compound; space group; functional; remark; enthalpy of formation [eV/atom]; expt.
high-temperature barium metasilicate; -; PBEsol; -; -3.05; formation enthalpy -1623.6 kJ/mol, or -3.3655 eV/atom (298 K)
AgInSn; Cm; optB86b-vdW; doubtful: it includes the strain energy of another functional's geometry; 0.05; -
Hf2PtV; P4/mmm; PBEsol; -; -0.51; -
zinc orthogermanate (Zn2GeO4); Cmc2_1; r2SCAN+D3(BJ); doubtful: it includes the strain energy of another functional's geometry; -1.66; -
As2Cu2Ti; P-3m1; MACE-MPA-0 (machine-learned potential); -; -0.31; -
Ag2FLiO4S; P-42m; SevenNet-l3i5 (machine-learned potential); -; -1.26; -
AuSn2Sb; R-3m; PBEsol; -; -0.10; -
KLiGeF6; P312; r2SCAN; -; -2.98; -
Y2CoGe3; Cm; PBEsol; -; -0.72; -
iodine(I) bromide (IBr); P2_1/c; LDA; -; -0.68; IBr (Cmc21): formation enthalpy -10.3 kJ/mol (298 K)
B3GaN4; Cm; PET-OMAD-S (machine-learned potential); -; -0.86; -
AuS2Cl; C2221; RPA@r2SCAN; -; -0.13; -
BaO7SrV2; C2; vdW-DF-C09; -; -3.12; -
InMg3N; Pm-3m; LDA; -; -0.51; -
AuCuGe2La2Zn4; Amm2; r2SCAN; -; -0.58; -
AlAsGa2P2; Cm; PET-OMAD-S (machine-learned potential); -; -0.42; -
CaCuIrSi2; I-4m2; HSE06; -; -0.62; -
calcium molybdenum oxide (CaMoO4); Cmcm; LDA; -; -2.82; CaMoO4 (I41/a): formation enthalpy -1544.6 kJ/mol (298 K)
B2C2Sr; P4/mbm; LDA; doubtful: it includes the strain energy of another functional's geometry; -0.29; -
AlAs3BIn; P3m1; HSE06; -; -0.07; -
As2In4PSb; P-4m2; TPSS; -; -0.15; -
Pd3Pt5In4; P-1; SevenNet-0 (machine-learned potential); -; -0.46; -
NaTe; P63/mmc; PBEsol+D3; doubtful: it includes the strain energy of another functional's geometry; -0.66; NaTe (phase not stated): formation enthalpy -173.3 kJ/mol
tetragonal scheelite lutetium orthoniobate; -; BEEF-vdW; -; -3.21; -